First-principles data

PbSeTeZn in R3m; rVV10; unit-cell edge length a: 4.344 angstrom; c lattice constant: 24.32 angstrom; ρ: 6.005 g cm⁻³; mean nearest-neighbour (NN) spacing: 2.739 angstrom
2H-Se2W in P6_3/mmc; PBE+D3(BJ); unit-cell edge length a: 3.281 angstrom; c lattice constant: 12.79 angstrom; ρ: 9.522 g cm⁻³; mean nearest-neighbour (NN) spacing: 2.536 angstrom; shortest W–X distance (X in the first shell): 2.536 angstrom; longest W–neighbour distance in the first coordination sphere: 2.536 angstrom; vs experiment: a = 3.28 Å, density 9.32 g/cm³